otherwise clean Ge(001)-2×1 with an in-plane strain of −3.0%, reaction SiH2* → SiH* + H* (decomposition of an adsorbed fragment; the group's H moves to a surface Ge atom that is bonded to its site) bridging neighbouring atoms of two dimers in one row (Ge and Ge), 2.41 nm² surface cell; transition-state theory on r²SCAN+rVV10 (remark: this method missed its lab check on barriers; a state with two lone dangling bonds may have a lower, spin-polarized form); log10(k/s⁻¹) at 300 °C: 3.4; log10(k/s⁻¹) at 400 °C: 4.8; log10(k/s⁻¹) at 500 °C: 5.9
monoclinic zirconium(IV) oxide, Si-O pair (Si_{Zr}–O_{i}), charge -1, spin 1/2, about C1 symmetry, nucleus: Zr with 8 O at 2.07 to 2.40 Å, 2.26 Å from the atom with the most spin; DD-PBE0 on HSE06 geometries (remark: this charge is never the stable one; the isotropic part lacks core polarization); ⁹¹Zr dipolar hyperfine term T (A∥ = a_iso + 2T): 0.35 MHz
reaction Al(dmap)* → Al* + dmap* on Al-terminated θ-CuAl2(001) precovered with 2.7 dmap per nm², 1.83 nm² cell, dmap: 1-dimethylamino-2-propoxide; RPBE//rev-vdW-DF2 (remark: the surface itself rearranges; the layer rearranges into a higher form than its reference, and a lower one may exist; the search may have missed a lower arrangement of the layer; only an estimate, as no saddle converged); forward activation barrier from the adsorbed reactant: 1.84 eV
niobium trialuminide (NbAl3) in No. 139, D022 structure, [100] tensile loading, all other stress components relaxed to zero; RPBE (remark: past the first instability in r2SCAN); σ_true (tension, ε = 14.6%): 20.6 GPa; σ_true (tension, ε = 15%): 20.4 GPa; σ_true (tension, ε = 15.6%): 20.1 GPa; σ_true (tension, ε = 16.2%): 19.2 GPa; σ_true (tension, ε = 17.5%): 2.04 GPa
Al(dmap)Cl adsorbed on Al/Cu-terminated η2-CuAl(001) (axes b < c < a), dmap: 1-dimethylamino-2-propoxide; rev-vdW-DF2; nearest-neighbor distance from adsorbate Al to surface Al: 2.47 Å; minimum adsorbate–surface O–Al distance: 1.92 Å; minimum adsorbate–surface Cl–Al distance: 2.65 Å; length of the longest C-C bond within the adsorbed species: 1.53 Å; length of the Al–O bond in the adsorbed state: 1.85 Å; length of the C–O bond in the adsorbed state: 1.45 Å
bare α-Al2O3 (0001) substrate, N atom (bonded to H, and to O and Al of the surface; donating an H bond to O) of intact adsorbed NH, coverage = 0.73/nm2; PBEsol ΔSCF on r²SCAN+rVV10 geometries (remark: not checked against measurements; less sure, as electrons probably drifted into a level that the hole pulls down); N 1s binding energy shift relative to N bonded to 3 H in gas-phase NH3: -1.84 eV
4H-SiC in P63mc, N on C's site next to Ti on Si's site, 4H polytype, charge 0, spin 1/2, on the hexagonal site of C and the quasi-cubic site of Si, about Cs symmetry; PBEsol on HSE06 geometries; total carbon spin population: 0.10 electrons; total nitrogen spin population: 0.03 electrons; total silicon spin population: 0.20 electrons; total titanium spin population: 0.67 electrons
(CH3)2NNH2 on the Ir(111) surface at a hexafluoroacetylacetonate precoverage of 1.9 nm⁻², 1.61 nm² cell, hfac: hexafluoroacetylacetonate; rev-vdW-DF2; Bader net charge Q_ads: 0.46 e; adsorption-induced work function shift Δφ: -0.71 eV; highest adsorbate normal-mode frequency (harmonic approximation): 3334 cm^-1